* single Cr atom on Te-deficient freestanding monolayer 1H-MoTe₂, one Te atom removed from the top surface: r²SCAN+rVV10 (remark: not checked against measurements; from below, a trap on the path costs more to leave) E_b(top→bottom) through the sheet, referenced to the landing site 2.94 eV, activation energy for passing through the sheet from below, starting from the landing site 1.28 eV
* F-terminated amorphous Al₂O₃ (7.2 F nm⁻²), reaction HfCl4 → HfCl3* + Cl*, supercell area of 1.11 nm²: r²SCAN+rVV10 (remark: this method missed its lab check on barriers; an unconfirmed saddle; one patch of a glass that a learned potential made; the slab has a lower form) E_TS relative to the separated reactants -1.41 eV
* amorphous InGaZnO₄ cooled from the melt at 270 K/ps, Zn atom (bonded to 4 O; 3.57 Å from the defect) at an O vacancy holding one H (charge +1; as H on metal; the missing O was bonded to 1 In, 1 Ga and 1 Zn; nearest metals Ga at 2.0 Å, In at 2.1 Å, Zn at 2.7 Å, In at 3.1 Å and Ga at 3.4 Å): r2SCAN (remark: not checked against measurements; a learned potential made the glass; without the cell's charged background, about 0.2 eV higher per unit of positive charge; with the core hole its sign may differ) initial-state Zn 1s core-level shift (CLS) from the mean Zn binding energy in the defect-free film 0.03 eV, Zn 1s binding energy shift without final-state effects, relative to the same atom in the absence of the defect 0.05 eV
* isolated neutral O–Rb diatomic system, lowest-lying state found, central collision (b = 0), energy in the centre-of-mass frame: scalar-relativistic Hartree-Fock (remark: not checked against measurements) minimum approach distance at an energy of 1 eV 1.782 angstrom, minimum approach distance at an energy of 3 eV 1.628 angstrom, minimum approach distance at an energy of 10 eV 1.344 angstrom, minimum approach distance at an energy of 30 eV 1.090 angstrom, minimum approach distance at an energy of 100 eV 0.852 angstrom, minimum approach distance at an energy of 300 eV 0.642 angstrom
* HCHO(a) → HCO(a) + H(a) on the Si-terminated (101̄2) face of TaSi₂: rev-vdW-DF2 (remark: the surface itself rearranges) C–H distance in the transition state, breaking bond 1.66 angstrom, magnitude of the TS imaginary frequency with the slab atoms held fixed 896 cm^-1, net Bader charge of the adsorbate at the transition state -1.49 e, change in forward activation energy on including zero-point energy -0.17 eV
* alpha-quartz SiO2 (P3221), Hf on Si's site next to interstitial H, net spin 1 μB at charge 0 and 0 μB at charge -1, in a metastable form at charge 0: HSE06 (remark: one charge is never the lowest (negative U)) generalised configuration coordinate offset ΔQ between the 0 and -1 charge states 4.76 amu^½ Å, largest single-atom relaxation between charge states 0 and -1 1.06 angstrom
* F on O's site in amorphous In-Ga-Zn oxide (In:Ga:Zn = 1:1:4), at an O site originally bonded to Zn at 1.97 Å, Zn at 1.97 Å, In at 2.08 Å, In at 2.48 Å: HSE06 (relaxed in HSE06) (remark: a learned potential made the glass; not checked against measurements; one site in one model) transition level (+/-) below E_c -0.87 eV
* hydrogen-terminated Si₀.₅Ge₀.₅(100) (2×1 reconstruction, one hydrogen atom at each end of every dimer), band of the Si-H stretch of SiH bonded to two Ge and Si (one mode per cell) at the reacting site after the step Si-H* + Hf(NMe2)4 → Si-Hf(NMe2)3* + HNMe2, simulation cell of 1.2 nm²: PBEsol (remark: not checked against measurements; one random arrangement of the alloy; the product may have lower forms) integrated IR absorption intensity per cell, polarised along the surface normal 15 km/mol
* Ta(CH₃)I₄(a) → TaI₄(a) + CH₃(a) at the Al-terminated Al₃Ta(110) surface: optB88-vdW//rev-vdW-DF2 (remark: this method puts whole depositions too far uphill) reaction energy with each species adsorbed separately -1.01 eV
* gaseous WO2(CH3)Cl: ωB97X-D3(BJ) total dipole moment 2.96 D
* gaseous CHF2⁺, singlet, cation of: difluoromethyl radical: ωB97X-D3(BJ) C Hirshfeld charge 0.51 e, H Hirshfeld charge 0.20 e, Hirshfeld partial charge on each fluorine atom 0.15 e
* gas-phase reaction SiCl3(CH2CH2CH3) + Si(OH)2(OSiH3)2 → Si(OH)(OSiH3)2(OSiCl2(CH2CH2CH3)) + HCl, second reactant: a molecular model of a geminal silanol; surface modeled: silica: transition-state theory with Eckart tunneling on ωB97M-V//ωB97X-D3(BJ) (remark: not checked against measurements; part of the path wasn't followed, so the barrier may be higher) log₁₀ reaction probability per collision (100 °C, high-pressure limit) -15.5, log₁₀ reaction probability per collision (200 °C, high-pressure limit) -13.9, log₁₀ reaction probability per collision (300 °C, high-pressure limit) -12.9, log₁₀ reaction probability per collision (400 °C, high-pressure limit) -12.2
* an isolated pair of neutral Rb atoms, lowest electronic state found, the interaction energy over the bare nuclei's repulsion: scalar-relativistic r²SCAN (remark: not checked against measurements) screening function at r = 2.2 Å 0.000480, screening function at r = 2.4 Å 0.000290, screening function at r = 2.6 Å 0.000178, screening function at r = 2.8 Å 0.000108, screening function at r = 3 Å 5.97e-05, screening function at r = 3.25 Å 1.62e-05
* elementary step cyclo[CH(O)CH₂CHCHCHCH₂CH₂CH]* + O* -> cyclo[CH(O)CH₂CHCHCHCHCH₂CH]* + OH* on the Cu(111) surface: RPBE//rev-vdW-DF2 (remark: not checked against measurements) reaction energy with each species adsorbed separately -0.37 eV
* a-SiCN:H with 39 at.% H (modeled as Si₃₆N₂₂C₂₈H₅₄), reaction Si-N + H2S → Si-SH + H-N of one molecule with one Si-N bond, single typical site: bond length 1.73 Å, Si under attack with 2 N and 2 C neighbors, departing N with 1 H and 2 Si neighbors at 121° and 123° to the bond: PBE0-D3(BJ) on r²SCAN+rVV10 geometries (remark: the same calculation in r2SCAN+rVV10 missed its lab check on reaction energies; the glass is a bond-switching model; the attacked bond doesn't fully break) product-state energy with the free molecule plus empty glass as the zero of energy (negative = more stable) 0.73 eV
* the reaction Al(acac)Cl2* → AlCl2* + acac* on Al/Rh-terminated RhAl(110), acac: acetylacetonate: rev-vdW-DF2 (remark: this method puts whole depositions too far uphill) reaction energy with each species adsorbed separately 0.72 eV
* hydroxylated monoclinic HfO2(-111), with 2.3 terminal OH and 2.3 bridging OH per nm², N atom (in C8H25N4Sn; bonded to H, 2 C and Sn; donating an H bond to O) of reacted Sn(NMe2)4 (turned into C8H25N4Sn (with H from the slab, on Hf and O)), coverage 0.76 per nm²: r²SCAN ΔSCF on r²SCAN+rVV10 geometries (remark: its lab check passed, but had no case like this; other products may be lower) N 1s core-electron binding energy (CEBE) from the adsorbate-free substrate's vacuum level on a scale anchored to one measured line 404.77 eV
* gas-phase electron-impact dissociative ionization BHFCl + e⁻ → H⁺ + BFCl + 2e⁻: ωB97M-V//ωB97X-D3(BJ) (remark: not checked against measurements) 0 K thermochemical threshold energy 18.03 eV
* bare TiN(100) substrate compared with an amorphous Si₃N₄ substrate exposing 4.3 NH₂ and 4.3 NH sites per nm², initial uptake of (benzene)(1,3-cyclohexadiene)ruthenium after the inhibitor butanethiol (100 Pa; a layer with a one-molecule gap in each cell wherever it stays), precursor supplied at 10 Pa: transition-state theory on r²SCAN+rVV10 (no better than guessing on published processes) (remark: this method missed its lab check on sticking probabilities; first steps on ideal surfaces, not a film's selectivity; one patch of a glass that a learned potential made; the limits are for a further step that takes 1 s or no time; the slab has a lower form; this approach missed its lab check on selectivity; uptake on Si3N4 may be too low; uptake on TiN(100) is rough) lower bound on log10 of the TiN(100):Si₃N₄ uptake-rate ratio at 150 °C -30.9, lower bound on log10 of the TiN(100):Si₃N₄ uptake-rate ratio at 250 °C -25.0, lower bound on log10 of the TiN(100):Si₃N₄ uptake-rate ratio at 350 °C -21.0, log10(r_TiN(100)/r_Si₃N₄) upper bound (150 °C) -26.3, log10(r_TiN(100)/r_Si₃N₄) upper bound (250 °C) -18.5, log10(r_TiN(100)/r_Si₃N₄) upper bound (350 °C) -13.4
* SiI₃OH on Si-terminated Mo₃Si(110): RPBE//rev-vdW-DF2 (remark: the same calculation in rev-vdW-DF2 missed its lab check) energy of adsorption (negative = exothermic) -0.75 eV, formation energy relative to H₂O(g), SiH₄(g), HI(g) and H₂(g) -3.17 eV
* gaseous ZrCl3Br, name: bromotrichlorozirconium: ωB97M-V without VV10//ωB97X-D3(BJ) permanent dipole moment 0.10 D
* wurtzite-type Al₀.₇₅Sc₀.₂₅N(0001) capacitor with Ta-terminated TaN(111) electrodes at zero bias, idealized single-domain stack with sharp interfaces, film of 8 cation planes with minority cations ordered in zigzag chains, its in-plane lattice imposed on TaN (NaCl prototype): r²SCAN+rVV10 (remark: not checked against measurements; an electrode reconstructed) polarization along the film normal for the mid-film geometry at zero electric field, with respect to the layered hexagonal structure 117.6 μC cm⁻², displacement field D in the middle of the film 118.3 μC cm⁻², ε_zz at the film center (relative to bulk at the same in-plane lattice) 0.0 %
* thermal ALD of MoSi2 on Si-terminated tetragonal MoSi2(112) from MoH2Cp2, then SiH2I2, doses: 10 Pa for 2 s then 100 Pa for 10 s, with 5 s purges: a mean-field microkinetic model on RPBE//rev-vdW-DF2 (worse than guessing on published processes) (remark: this model missed its lab check; growth from the precursor alone may be false; the model has no sink for the precursor's carbon, so any that stays limits growth; some by-products' volatility is assumed; saturation is unsure, as dense layers rebuild the surface; no growth of MoSi2; that may be false, as this functional puts deposition too far uphill) net Mo deposition per ALD cycle at 100 °C 0.00 atoms/nm², net Si deposition per ALD cycle at 100 °C 0.00 atoms/nm², net Mo deposition per ALD cycle at 200 °C 0.00 atoms/nm², net Si deposition per ALD cycle at 200 °C 0.00 atoms/nm², net Mo deposition per ALD cycle at 300 °C 0.00 atoms/nm², net Si deposition per ALD cycle at 300 °C 0.00 atoms/nm²
* dissociative attachment process e + TeOBr → Br + TeO⁻ in the gas phase: CCSD(T)//ωB97X-D3(BJ) (remark: not checked against measurements) 0 K thermochemical threshold energy 0.31 eV